{"compound": "Ti3Au5", "space_group": "P4/mmm", "method": "DFT (r2SCAN)", "unit-cell parameter a [Å]": 3.429, "unit-cell edge length c [Å]": 11.56, "crystal density [g/cc]": 13.78, "average nearest-neighbor distance [Å]": 2.805}